{"compound": "monoclinic ZrO2", "space_group": "P21/c", "system": "N on O's site next to Ta on Zr's site, charge -1, spin 1/2, on the O site with 4 Zr at a mean 2.21 Å, about C1 symmetry, nucleus: Zr with 6 O at 2.08 to 2.29 Å and 1 N at 2.12 Å, 3.93 Å from the atom with the most spin", "method": "DD-PBE0 on HSE06 geometries", "remark": "hardly checked against measurements for such a metal; the isotropic part is numerically unsure by about 3 MHz; the isotropic part lacks core polarization", "a_iso(⁹¹Zr) [MHz]": -2.30}